formula	symmetry	system	method	result
Sc6AlSn	P4/mmm	-	PET-OMAD-S (machine-learned potential)	bulk modulus 61 GPa
MgCN2	R-3m	+1% biaxial strain in the (0001) plane	DFT (r2SCAN)	volume 11 Å³/atom